| formula | space group | system | method | remark | result | experiment |
|---|---|---|---|---|---|---|
| wurtzite-derived Mg2SbN3 | Cmc21 | - | PET-OMat-S+D3(BJ) (machine-learned potential) | - | shear modulus (Hill average) 60.81 GPa; Young's modulus (Hill average) 155.7 GPa; Poisson's ratio (Hill average) 0.280; longitudinal speed of sound in a polycrystal 6.765 km/s; transverse speed of sound in a polycrystal 3.739 km/s; elastic Debye temperature 520.7 K | - |
| Ti2Co2SiGe | Pm | Pm order with 58% unlike pairs | PET-OMat-S (machine-learned potential) | - | shear modulus (Hill average) 83.92 GPa; Young's modulus (Hill average) 215.7 GPa; highest zone-centre vibration of the computed cell 424.9 cm⁻¹; energy relative to the Pmc21 order with 25% unlike pairs -0.629 meV/atom; Poisson's ratio (Hill average) 0.285; longitudinal speed of sound in a polycrystal 6.571 km/s | - |
| Mg2SnTe4 | I-42m | - | WC | doubtful: the differences between the cells may be largely numerical noise or rounding | shear modulus (Hill average) 9.83 GPa; Young's modulus (Hill average) 26.04 GPa; elastic constant C11 30.97 GPa; elastic constant C12 16.96 GPa; elastic constant C13 24.06 GPa; elastic constant C33 37.82 GPa | - |
| WRhPtPd | P4mm | - | PET-OMat-S (machine-learned potential) | - | shear modulus (Hill average) 94.66 GPa; Young's modulus (Hill average) 248.3 GPa; elastic constant C11 400.9 GPa; elastic constant C12 116.0 GPa; elastic constant C13 155.4 GPa; elastic constant C33 322.7 GPa | - |
| InGaPSb | P-4m2 | - | GGA-PBEsol | - | shear modulus (Hill average) 29.25 GPa; Young's modulus (Hill average) 75.04 GPa; elastic constant C11 101.2 GPa; elastic constant C12 27.16 GPa; elastic constant C13 43.46 GPa; elastic constant C33 87.44 GPa | - |
| VSe | Cmcm | - | GGA-PBEsol | - | shear modulus (Hill average) 51.69 GPa; Young's modulus (Hill average) 131.2 GPa; largest spin moment on one atom 2.079 μB; Poisson's ratio (Hill average) 0.269; longitudinal speed of sound in a polycrystal 5.037 km/s; transverse speed of sound in a polycrystal 2.831 km/s | - |
| Ga5ScN6 | Pmm2 | on the lattice of Ga5AlN6 | GGA-PBEsol | - | shear modulus (Hill average) 79.28 GPa; Young's modulus (Hill average) 212.5 GPa; Poisson's ratio (Hill average) 0.340; longitudinal speed of sound in a polycrystal 7.452 km/s; transverse speed of sound in a polycrystal 3.667 km/s | - |
| TiNiSn | F-43m | on the lattice of ZrNiSn | BLYP | - | shear modulus (Hill average) 41.26 GPa; Young's modulus (Hill average) 102.9 GPa; elastic constant C11 128.7 GPa; elastic constant C12 37.42 GPa; elastic constant C44 38.58 GPa | unstrained TiNiSn (half-Heusler, F-43m): shear modulus 67.5 GPa (isotropic polycrystal, printed as c44, RUS), Young's modulus 171.6 GPa (polycrystal, hot-pressed, RUS) |
| MgCdZn4Se6 | P3m1 | - | r2SCAN meta-GGA | - | shear modulus (Hill average) 23.47 GPa; Young's modulus (Hill average) 62.19 GPa; elastic constant C11 90.92 GPa; elastic constant C12 44.82 GPa; elastic constant C13 36.80 GPa | - |
| Mn3Al2Si | Cmmm | - | HSE06 hybrid DFT | doubtful | shear modulus (Hill average) 59.99 GPa; Young's modulus (Hill average) 142.8 GPa; Poisson's ratio (Hill average) 0.190; longitudinal speed of sound in a polycrystal 5.799 km/s; transverse speed of sound in a polycrystal 3.587 km/s; elastic Debye temperature 481.3 K | - |
| Zn2GeTe4 | I-42m | - | PET-OMAD-S (machine-learned potential) | - | shear modulus (Hill average) 18.24 GPa; Young's modulus (Hill average) 45.49 GPa; elastic constant C11 44.42 GPa; elastic constant C12 15.88 GPa; elastic constant C13 25.74 GPa; elastic constant C33 50.87 GPa | - |
| Ca4Au3Sb | I4/mmm | - | PET-MAD-S 1.6 (machine-learned potential) | - | shear modulus (Hill average) 26.06 GPa; Young's modulus (Hill average) 66.10 GPa; elastic constant C11 80.59 GPa; elastic constant C12 30.09 GPa; elastic constant C13 31.32 GPa; elastic constant C33 81.39 GPa | - |
| VAu | P4/mmm | - | PET-OMat-S (machine-learned potential) | - | shear modulus (Hill average) 55.72 GPa; Young's modulus (Hill average) 148.5 GPa; elastic constant C11 203.7 GPa; elastic constant C12 101.2 GPa; elastic constant C13 125.4 GPa; elastic constant C33 227.5 GPa | - |
| MgHf5 | P-62m | - | MACE-MPA-0 (machine-learned potential) | - | shear modulus (Hill average) 50.49 GPa; Young's modulus (Hill average) 130.5 GPa; elastic constant C11 164.7 GPa; elastic constant C12 73.87 GPa; elastic constant C13 68.18 GPa; elastic constant C33 194.0 GPa | - |
| KDyTe2 | R-3m | - | MACE-MPA-0 (machine-learned potential) | - | shear modulus (Hill average) 17.06 GPa; Young's modulus (Hill average) 42.82 GPa; elastic constant C11 56.64 GPa; elastic constant C12 15.67 GPa; elastic constant C13 18.08 GPa; elastic constant C33 45.76 GPa | - |
| V4Mn | I4/m | - | MACE-MPA-0 (machine-learned potential) | - | shear modulus (Hill average) 76.73 GPa; Young's modulus (Hill average) 204.9 GPa; elastic constant C11 325.4 GPa; elastic constant C12 161.1 GPa; elastic constant C13 139.5 GPa; elastic constant C33 334.6 GPa | - |
| chalcopyrite CuAlS2 | I-42d | - | DFT-LDA | - | shear modulus (Hill average) 38.43 GPa; Young's modulus (Hill average) 101.7 GPa; elastic constant C11 127.0 GPa; elastic constant C12 78.37 GPa; elastic constant C13 80.29 GPa | - |
| LiPtSn | F-43m | - | MACE-MPA-0 (machine-learned potential) | - | shear modulus (Hill average) 12.64 GPa; Young's modulus (Hill average) 35.60 GPa; elastic constant C11 80.93 GPa; elastic constant C12 56.49 GPa; elastic constant C44 12.93 GPa; Poisson's ratio (Hill average) 0.408 | - |
| FePdTi2 | P4/mmm | - | MACE-MPA-0 (machine-learned potential) | - | shear modulus (Hill average) 42.64 GPa; Young's modulus (Hill average) 117.4 GPa; Poisson's ratio (Hill average) 0.377; longitudinal speed of sound in a polycrystal 5.396 km/s; transverse speed of sound in a polycrystal 2.397 km/s; elastic Debye temperature 330.8 K | - |
| Hg3ZnTe4 | R3m | - | GAM | - | shear modulus (Hill average) 12.53 GPa; Young's modulus (Hill average) 32.68 GPa; elastic constant C11 46.42 GPa; elastic constant C12 19.61 GPa; elastic constant C13 16.34 GPa; elastic constant C33 53.32 GPa | - |
| WGe | P4/nmm | - | GGA-PBEsol | doubtful: differences from other cells or methods may come from unequal k-meshes, smearings or other settings | shear modulus (Hill average) 149.2 GPa; Young's modulus (Hill average) 364.9 GPa; elastic constant C11 350.3 GPa; elastic constant C12 179.1 GPa; elastic constant C13 144.1 GPa; elastic constant C33 339.8 GPa | - |
| Ag7Pb3 | C2/m | - | SevenNet-0 (machine-learned potential) | - | shear modulus (Hill average) 7.06 GPa; Young's modulus (Hill average) 20.30 GPa; Poisson's ratio (Hill average) 0.437; longitudinal speed of sound in a polycrystal 2.442 km/s; transverse speed of sound in a polycrystal 0.819 km/s; elastic Debye temperature 99.42 K | - |
| CdHg2Zn2S5 | R3m | - | Stillinger-Weber (force field) | - | shear modulus (Hill average) 31.49 GPa; Young's modulus (Hill average) 83.62 GPa; elastic constant C11 128.2 GPa; elastic constant C12 59.37 GPa; elastic constant C13 56.03 GPa; elastic constant C33 129.3 GPa | - |
| Co8InSiAl6 | Fmmm | - | MACE-MPA-0 (machine-learned potential) | - | shear modulus (Hill average) 99.93 GPa; Young's modulus (Hill average) 253.9 GPa; Poisson's ratio (Hill average) 0.270; longitudinal speed of sound in a polycrystal 6.850 km/s; transverse speed of sound in a polycrystal 3.843 km/s; elastic Debye temperature 557.6 K | - |
| Li3Y3Pd2PtSi3 | Cc | - | PET-OMAD-S (machine-learned potential) | - | shear modulus (Hill average) 28.63 GPa; Young's modulus (Hill average) 78.47 GPa; highest zone-centre vibration of the computed cell 375.1 cm⁻¹; energy relative to the Imm2 order 0.020 meV/atom; Poisson's ratio (Hill average) 0.371; longitudinal speed of sound in a polycrystal 4.597 km/s | - |
| NiZnC6N6 | Fm-3m | - | GGA-PBEsol | - | shear modulus (Hill average) 13.29 GPa; Young's modulus (Hill average) 37.02 GPa; elastic constant C11 103.4 GPa; elastic constant C12 34.51 GPa; elastic constant C44 6.12 GPa | - |
| C5H5Cl3GaN | P21/c | - | PET-MAD-S 1.6+D3(BJ) (machine-learned potential) | - | shear modulus (Hill average) 4.51 GPa; Young's modulus (Hill average) 11.62 GPa; Poisson's ratio (Hill average) 0.288 | - |
| Al6PAs2Sb3 | Cm | - | PET-MAD-S 1.6 (machine-learned potential) | - | shear modulus (Hill average) 33.15 GPa; Young's modulus (Hill average) 83.89 GPa; Poisson's ratio (Hill average) 0.265; Vickers hardness (empirical estimate) 5.006 GPa; longitudinal speed of sound in a polycrystal 5.213 km/s; transverse speed of sound in a polycrystal 2.947 km/s | - |
| Nb2WSi3C6 | P3m1 | - | PET-OMat-S (machine-learned potential) | - | shear modulus (Hill average) 75.64 GPa; Young's modulus (Hill average) 201.0 GPa; elastic constant C11 318.7 GPa; elastic constant C12 122.1 GPa; elastic constant C13 124.0 GPa; elastic constant C33 386.1 GPa | - |
| Ni2Ru3 | Immm | - | SevenNet-l3i5 (machine-learned potential) | - | shear modulus (Hill average) 69.11 GPa; Young's modulus (Hill average) 191.2 GPa; Poisson's ratio (Hill average) 0.383; longitudinal speed of sound in a polycrystal 5.783 km/s; transverse speed of sound in a polycrystal 2.516 km/s; elastic Debye temperature 361.7 K | - |
| CsLi2Cl3 | P-4m2 | on the lattice of CsLi2Br3 | SevenNet-0 (machine-learned potential) | - | shear modulus (Hill average) 4.26 GPa; Young's modulus (Hill average) 9.89 GPa; elastic constant C11 16.08 GPa; elastic constant C12 -4.10 GPa; elastic constant C13 1.23 GPa; elastic constant C33 15.49 GPa | - |
| LaAu2GaO4 | C2/m | - | SevenNet-l3i5 (machine-learned potential) | - | shear modulus (Hill average) 26.26 GPa; Young's modulus (Hill average) 72.42 GPa; Poisson's ratio (Hill average) 0.379; longitudinal speed of sound in a polycrystal 3.965 km/s; transverse speed of sound in a polycrystal 1.749 km/s; elastic Debye temperature 232.7 K | - |